Computed values

At the r2SCAN ΔSCF on r2SCAN+rVV10 geometries level, a surface O atom (bonded to Si, and to Zr of the adsorbate; 0.5 Å below the adsorbate-free surface's top heavy atom; one of 2 alike) beside the adsorbed product of the step O-H* + O-ZrCl3* → (O)2ZrCl2* + HCl (earlier: ZrCl4 binds at O-H and loses Cl as HCl) on amorphous SiO2 with a surface OH density of 4.1 nm⁻² (surface coverage 0.69 nm⁻²) (remark: its lab check passed, but had no case like this; one small patch, and a learned potential made the glass; the surface is metastable, as it has a lower form; the product may have lower forms) shows an O 1s core-level binding energy (CLBE, from the surface's pre-adsorption vacuum level, aligned to one measured peak) of 537.52 eV, an O 1s BE shift from the substrate signal of -0.69 eV, an initial-state component of the O 1s binding energy shift with respect to the substrate line of -0.13 eV and a final-state contribution to the O 1s core-level shift relative to the substrate peak of -0.56 eV.